Computed values

According to GGA-PBEsol, Mg2WB6 [P6/mmm] ((0001) biaxial strain, ε = -1%) has a near-Fermi-level density of states (DOS, window half-width ≈ 0.2 eV) of 0.242 states/eV per atom and a half-trace of the in-plane stress tensor (compression negative) of -6.615 GPa.

At the GGA-PBE level, orthorhombic Cu2GeSe3 [Imm2] (-1.5% biaxial strain in the (001) plane) shows a near-Fermi-level density of states (DOS, window half-width ≈ 0.2 eV) of 0.164 states/eV per atom, an energy relative to the unstrained structure of 2.277 meV atom⁻¹ and a half-trace of the in-plane stress tensor (compression negative) of -1.073 GPa.

At the GGA-PBE level, AuPdSn2 [P-3m1] (using the AuInSn2 cell parameters) shows a near-Fermi-level density of states (DOS, window half-width ≈ 0.2 eV) of 0.449 states/eV per atom and a Fermi-surface average of v_F of 8.172 10⁵ m/s.

At the DFT-LDA level, FePtPdNi [Pmmm] (+1.5% biaxial strain in (010), no Poisson relaxation) shows a near-Fermi-level density of states (DOS, window half-width ≈ 0.2 eV) of 0.952 states/eV per atom, a Fermi-surface average of v_F of 3.034 10⁵ m/s, a spin polarization near the Fermi level of -57.54 %, a largest local magnetic moment (spin contribution) of 3.146 Bohr magnetons, an energy relative to the unstrained structure of 9.014 meV atom⁻¹ and a half-trace of the in-plane stress tensor (compression negative) of 7.385 GPa.